Simulation summary

Compound	Functional	Remark	Result
one Ag adatom on the Cu(111) surface biaxially compressed by 1.5%	GGA-PBEsol	not checked against measurements	hopping barrier along the easiest diffusion direction 0.038 eV
tin adatom on tungsten (211)	r2SCAN+rVV10	this method missed its lab check on barriers; the program warned about an electronic state; the slab's magnetism may be an artefact	hopping barrier along the easiest diffusion direction 0.384 eV; adatom migration barrier for hopping in the second most favourable direction 1.590 eV